Simulation summary

* CoAsP (space group P21/c): r2SCAN shifted to the HSE06 gap theoretical excess of the optical onset over the energy gap 0.39 eV, direct optical absorption onset E_onset at 10 μm⁻¹ 1.29 eV, α_dir(589 nm) 34 per μm, ideal PCE at 0.5 μm absorber thickness (direct transitions only) 18.0 %
* NpRhSrO6 (space group P-31c): r2SCAN shifted to the HSE06 gap theoretical excess of the optical onset over the energy gap 0.00 eV, direct optical absorption onset E_onset at 10 μm⁻¹ 2.08 eV, α_dir(589 nm) 12 per μm, ideal PCE at 0.5 μm absorber thickness (direct transitions only) 25.3 %
* MgV2O4 (space group P1): r2SCAN+U shifted to the HSE06 gap theoretical excess of the optical onset over the energy gap 0.41 eV, direct optical absorption onset E_onset at 10 μm⁻¹ 3.09 eV, α_dir(589 nm) 0.00 per μm, ideal PCE at 0.5 μm absorber thickness (direct transitions only) 7.6 %
* TiRb2Br5 (space group Pmmm): r2SCAN+U+rVV10 shifted to the HSE06 gap theoretical excess of the optical onset over the energy gap 0.85 eV, direct optical absorption onset E_onset at 10 μm⁻¹ 3.65 eV, α_dir(589 nm) 0.00 per μm, ideal PCE at 0.5 μm absorber thickness (direct transitions only) 1.6 %
* Ga2MgTe4 (space group I-4): r2SCAN+rVV10 shifted to the HSE06 gap theoretical excess of the optical onset over the energy gap 0.28 eV, direct optical absorption onset E_onset at 10 μm⁻¹ 2.74 eV, α_dir(589 nm) 0.00 per μm, ideal PCE at 0.5 μm absorber thickness (direct transitions only) 11.4 %
* TlHgO5P (space group C2/c): r2SCAN shifted to the HSE06 gap theoretical excess of the optical onset over the energy gap 0.91 eV, direct optical absorption onset E_onset at 10 μm⁻¹ 4.42 eV, α_dir(589 nm) 0.00 per μm, ideal PCE at 0.5 μm absorber thickness (direct transitions only) 4.2 %
* SiTe2 (silicon ditelluride) (space group Ibam): r2SCAN+rVV10 shifted to the HSE06 gap theoretical excess of the optical onset over the energy gap 1.04 eV, direct optical absorption onset E_onset at 10 μm⁻¹ 2.39 eV, α_dir(589 nm) 2.8 per μm, ideal PCE at 0.5 μm absorber thickness (direct transitions only) 11.2 %
* CdInPS (space group R3m): r2SCAN+rVV10 shifted to the HSE06 gap theoretical excess of the optical onset over the energy gap 0.06 eV, direct optical absorption onset E_onset at 10 μm⁻¹ 2.85 eV, α_dir(589 nm) 4.1 per μm, ideal PCE at 0.5 μm absorber thickness (direct transitions only) 27.7 %
* Pb4SrS5 (space group Immm): r2SCAN+rVV10 shifted to the HSE06 gap theoretical excess of the optical onset over the energy gap 0.16 eV, direct optical absorption onset E_onset at 10 μm⁻¹ 2.30 eV, α_dir(589 nm) 6.6 per μm, ideal PCE at 0.5 μm absorber thickness (direct transitions only) 27.8 %
* Cu2BaGeSe4 (space group I222): r2SCAN+rVV10 shifted to the HSE06 gap theoretical excess of the optical onset over the energy gap 0.97 eV, direct optical absorption onset E_onset at 10 μm⁻¹ 2.69 eV, α_dir(589 nm) 1.4 per μm, ideal PCE at 0.5 μm absorber thickness (direct transitions only) 17.9 %
* VCe2Cs2Se6 (space group C2/m): r2SCAN+rVV10 shifted to the HSE06 gap theoretical excess of the optical onset over the energy gap 0.12 eV, direct optical absorption onset E_onset at 10 μm⁻¹ 1.78 eV, α_dir(589 nm) 18 per μm, ideal PCE at 0.5 μm absorber thickness (direct transitions only) 0.1 %
* NbHTeSe (space group R3m): r2SCAN+rVV10 shifted to the HSE06 gap theoretical excess of the optical onset over the energy gap 0.53 eV, direct optical absorption onset E_onset at 10 μm⁻¹ 2.56 eV, α_dir(589 nm) 0.00 per μm, ideal PCE at 0.5 μm absorber thickness (direct transitions only) 13.4 %
* Ca3SbP (space group Pnma): r2SCAN+rVV10 shifted to the HSE06 gap theoretical excess of the optical onset over the energy gap 0.26 eV, direct optical absorption onset E_onset at 10 μm⁻¹ 2.43 eV, α_dir(589 nm) 2.0 per μm, ideal PCE at 0.5 μm absorber thickness (direct transitions only) 19.5 %
* NaAsSe3 (space group P21): r2SCAN+rVV10 shifted to the HSE06 gap theoretical excess of the optical onset over the energy gap 0.08 eV, direct optical absorption onset E_onset at 10 μm⁻¹ 1.89 eV, α_dir(589 nm) 17 per μm, ideal PCE at 0.5 μm absorber thickness (direct transitions only) 29.6 %
* BeCdTe2 (space group Pna21): r2SCAN+rVV10 shifted to the HSE06 gap theoretical excess of the optical onset over the energy gap 0.15 eV, direct optical absorption onset E_onset at 10 μm⁻¹ 3.47 eV, α_dir(589 nm) 0.00 per μm, ideal PCE at 0.5 μm absorber thickness (direct transitions only) 5.8 %
* PtNiSc2Sb2 (space group Pm): r2SCAN shifted to the HSE06 gap theoretical excess of the optical onset over the energy gap 1.02 eV, direct optical absorption onset E_onset at 10 μm⁻¹ 1.55 eV, α_dir(589 nm) 31 per μm, ideal PCE at 0.5 μm absorber thickness (direct transitions only) 3.2 %
* SrMo3(BO3)4 (space group P1): r2SCAN+U shifted to the HSE06 gap theoretical excess of the optical onset over the energy gap 0.13 eV, direct optical absorption onset E_onset at 10 μm⁻¹ 4.48 eV, α_dir(589 nm) 0.67 per μm, ideal PCE at 0.5 μm absorber thickness (direct transitions only) 15.0 %
* Ag2AsPSe4 (space group P1): r2SCAN+rVV10 shifted to the HSE06 gap theoretical excess of the optical onset over the energy gap 0.15 eV, direct optical absorption onset E_onset at 10 μm⁻¹ 2.54 eV, α_dir(589 nm) 0.00 per μm, ideal PCE at 0.5 μm absorber thickness (direct transitions only) 14.6 %
* Ag2EuSiS4 (space group I222): r2SCAN shifted to the HSE06 gap theoretical excess of the optical onset over the energy gap 0.67 eV, direct optical absorption onset E_onset at 10 μm⁻¹ 3.87 eV, α_dir(589 nm) 0.32 per μm, ideal PCE at 0.5 μm absorber thickness (direct transitions only) 12.5 %
* Pb2Mg6Ge (space group Immm): r2SCAN shifted to the HSE06 gap theoretical excess of the optical onset over the energy gap 0.91 eV, direct optical absorption onset E_onset at 10 μm⁻¹ 1.75 eV, α_dir(589 nm) 33 per μm, ideal PCE at 0.5 μm absorber thickness (direct transitions only) 1.9 %
* LaTeF (space group P4/nmm): r2SCAN shifted to the HSE06 gap + spin-orbit coupling theoretical excess of the optical onset over the energy gap 0.51 eV, direct optical absorption onset E_onset at 10 μm⁻¹ 2.64 eV, α_dir(589 nm) 4.0 per μm, ideal PCE at 0.5 μm absorber thickness (direct transitions only) 20.4 %
* ZnCeTlTe3 (space group Cmcm): r2SCAN+rVV10 shifted to the HSE06 gap theoretical excess of the optical onset over the energy gap 0.61 eV, direct optical absorption onset E_onset at 10 μm⁻¹ 3.41 eV, α_dir(589 nm) 0.00 per μm, ideal PCE at 0.5 μm absorber thickness (direct transitions only) 7.6 %
* Co2TlRbBr8 (space group P-1): r2SCAN+U+rVV10 shifted to the HSE06 gap theoretical excess of the optical onset over the energy gap 0.01 eV, direct optical absorption onset E_onset at 10 μm⁻¹ 1.84 eV, α_dir(589 nm) 16 per μm, ideal PCE at 0.5 μm absorber thickness (direct transitions only) 27.7 %
* Ga4MnZnSe8 (space group P-4): r2SCAN+rVV10 shifted to the HSE06 gap theoretical excess of the optical onset over the energy gap 0.04 eV, direct optical absorption onset E_onset at 10 μm⁻¹ 3.29 eV, α_dir(589 nm) 0.00 per μm, ideal PCE at 0.5 μm absorber thickness (direct transitions only) 9.3 %